DFT results

1. silver substituted for tungsten at the (112)[1-10] symmetrical tilt grain boundary in C11b-structured WSi2, solute coverage of one atom per 0.82 nm²: r2SCAN (remark: not checked against measurements) segregation energy from a substitutional site in bulk WSi2 (negative if bound) (most stable site) -1.00 eV